Calculated properties

We ran r2SCAN+DMFT at 600 K with a fixed double counting, paramagnetic on Fe6Rh2Pt (space group P-3m1) (double counting: fixed, bands: r2scan, kelvin: 600) and found that its gap in the paramagnetic DMFT spectral function is 0.0 eV, its max. long-lived local moment mz (DMFT, PM phase) is 2.60 μB and its maximum DMFT instantaneous local moment √⟨m_z²⟩ is 2.82 μB.